Computed values

Cr3Mo5 (Im-3m, #229) by DFT (r2SCAN) => formation energy 0.18 eV per atom
CF4 phase II, external pressure of 2 GPa by rVV10 => me* 0.65 m_0
Mn2Ir2Co2GaSi (P-4m2, #115) by DFT (r2SCAN) => mean atomic volume 12.6 A^3/atom
Li4NCl (R-3m) by DFT (PBEsol) => static dielectric constant 9.4
XeF4 (I4/m, #87), [001]–[110] shear strain: +4.5% by rVV10 => strain-induced change in total energy 0.521 meV atom⁻¹, shear stress 0.240 GPa
Sn3Br4I2 (P-3m1), -1% biaxial strain in the (0001) plane by r²SCAN+rVV10 => mean atomic volume 35.9 A^3/atom
ScPt5Sb (P4/mmm), +2.4% uniaxial strain along [100] by DFT (PBEsol) => mean atomic volume 17.1 A^3/atom
Pd2Cu3Au3 (P2/m, #10) by EAM (force field) => mean atomic volume 14.7 A^3/atom
α-quartz SiO2 (P3221, #154), [11-20]–[0001] shear strain: +2.4% by DFT (r2SCAN) => median optical transition energy 14.30 eV, strain-induced change in total energy 1.381 meV atom⁻¹, shear stress 1.418 GPa
Mn2HfTeO8 (Cmmm), spins alternating (001) planes by mBEEF => mean atomic volume 11.6 A^3/atom
Cu4BeZnGe2Se6Te2 (Pm), -0.8% biaxial strain in the (001) plane by DFT (r2SCAN) => a 6.890 angstrom, lattice constant b 7.813 angstrom, unit cell dimension c 6.990 angstrom, crystallographic density Dx 5.647 g/cc, mean nearest-neighbour (NN) spacing 2.385 angstrom, shortest bond length from Cu to its first coordination sphere 2.382 angstrom
C51H33Cl3O4S4 (P1, #1), external pressure of 2 GPa by HSE06+D3(BJ) (remark: doubtful: the cell isn't fully relaxed) => theoretical lowest direct bandgap 3.405 eV, orientationally averaged effective hole mass (harmonic average) 3.664 m_0
Ca2MgPt4Al3 (P-4m2) by MACE-MPA-0 (machine-learned potential) => arithmetic mean of the Voigt and Reuss shear moduli 22.72 GPa, Young's modulus (Voigt–Reuss–Hill average) 62.55 GPa, elastic modulus C11 116.4 GPa, elastic modulus C12 48.44 GPa, elastic modulus C13 81.32 GPa, elastic modulus C33 125.4 GPa
TaMo6 (I4/mmm, #139) by hybrid DFT (HSE06) => theoretical Eg 0.00 eV
InGa2AlAs4 (P-42m, #111) by DFT (PBEsol) => arithmetic mean of the Voigt and Reuss shear moduli 36.80 GPa, Young's modulus (Voigt–Reuss–Hill average) 93.19 GPa, elastic modulus C11 98.90 GPa, elastic modulus C12 49.39 GPa, elastic modulus C13 49.73 GPa
SnReS4 (C2/m, #12), external pressure of 2 GPa by r²SCAN+rVV10 (remark: doubtful: the run may have ended in a false, metastable or unconverged electronic or spin state) => a 12.37 angstrom, lattice constant b 3.381 angstrom, unit cell dimension c 6.432 angstrom, crystallographic density Dx 6.107 g/cc, mean nearest-neighbour (NN) spacing 2.410 angstrom, shortest bond length from Re to its first coordination sphere 2.356 angstrom